Calculated properties

r²SCAN+rVV10 run on α-cristobalite SiO2(101) with 4.9 single silanols per nm², band of the rock of CH3 bonded to C (mixed with the Hf-O stretch of O bonded to C and Hf; the 3rd highest in wavenumber of 3 such; one mode per cell) at the reacting site after the step O-HfCl3* + iPrOH → O-HfCl2(OiPr)* + HCl (earlier: HfCl4 binds at O-H and loses Cl as HCl), 1.6 nm² cell (remark: the product may have lower forms) finished: contribution of the assigned motion to the band = 44 %